Computed values

Ni2SnGe (Pbcm, No. 57) was studied in DFT (r2SCAN), where its calculated SOC-corrected band gap equals 0.00 eV.

Within hybrid DFT (HSE06), CsAgPaTe4 (P21/m) is found to have a calculated SOC-corrected band gap of 0.00 eV.

BaTe6 (P2_1/m, No. 11) was studied in hybrid DFT (HSE06), where its calculated SOC-corrected band gap equals 0.00 eV.

kojonenite (Pd7SnTe2) was studied in hybrid DFT (HSE06), where its calculated SOC-corrected band gap equals 0.00 eV.

Pa3N4Se (P4/mmm, No. 123) was studied in DFT (r2SCAN), where its calculated SOC-corrected band gap equals 0.00 eV.

Li4ErTm3Te8 (R-3m, No. 166) was studied in hybrid DFT (HSE06) (remark: 4f levels left out), where its calculated SOC-corrected band gap equals 1.30 eV.

Fe4NiPt (Pmmm, No. 47) was studied in DFT (r2SCAN), where its calculated SOC-corrected band gap equals 0.00 eV.

Ca(HF)(AsF6)2 (P2_1/c, No. 14) was studied in hybrid DFT (HSE06), where its calculated SOC-corrected band gap equals 8.05 eV.

TaV5Ga6 (P2/m, No. 10) was studied in DFT (r2SCAN), where its calculated SOC-corrected band gap equals 0.00 eV.

Sc12Co5Sn (Immm, No. 71) was studied in DFT (r2SCAN), where its calculated SOC-corrected band gap equals 0.00 eV.

TaFeSi (P2_1/m, No. 11) was studied in DFT (r2SCAN), where its calculated SOC-corrected band gap equals 0.00 eV.

Within DFT (r2SCAN), Sr2Zn2Sn (C2/m, No. 12) is found to have a calculated SOC-corrected band gap of 0.00 eV.